Computed values

- Ta$_2$MoGa (space group P4/mmm): DFT-r2SCAN states at the Fermi level 0.62 per eV per atom
- YMgCu2Si2 (space group P-3m1): DFT-r2SCAN states at the Fermi level 0.35 per eV per atom
- RhIr$_8$ (space group I4/mmm): DFT-r2SCAN states at the Fermi level 0.85 per eV per atom
- V$_2$Pt$_9$Zn (space group P4/mmm): DFT-r2SCAN states at the Fermi level 0.71 per eV per atom
- Li2MnVSe4 (space group P2/m): DFT-r2SCAN states at the Fermi level 0.33 per eV per atom
- La2ScZrSb4 (space group P2/m): r²SCAN+rVV10 states at the Fermi level 0.31 per eV per atom
- Ba2GaN (space group Pnma): r²SCAN+rVV10 states at the Fermi level 0.37 per eV per atom
- LaRu$_2$Ga$_5$ (space group Immm): DFT-r2SCAN states at the Fermi level 0.45 per eV per atom
- SrIn2Ge2 (space group P-3m1): DFT-r2SCAN states at the Fermi level 0.072 per eV per atom
- ordered Hf$_3$In$_{0.5}$Al$_{0.5}$ (space group P4/mmm): DFT-r2SCAN states at the Fermi level 0.73 per eV per atom
- La3Y2NpN6 (space group C2/m): DFT-r2SCAN states at the Fermi level 0.19 per eV per atom
- Pd$_5$SnP (space group P4/mmm): DFT-r2SCAN states at the Fermi level 0.44 per eV per atom
- SrPt2ZnIn (space group I-4m2): DFT-r2SCAN states at the Fermi level 0.39 per eV per atom
- MgCu (space group Pm-3m): DFT-r2SCAN states at the Fermi level 0.28 per eV per atom
- ScHfCo$_{10}$ (space group Pmmm): DFT-r2SCAN states at the Fermi level 0.86 per eV per atom
- ZrPdZn (space group P6$_3$/mmc): DFT-r2SCAN states at the Fermi level 0.64 per eV per atom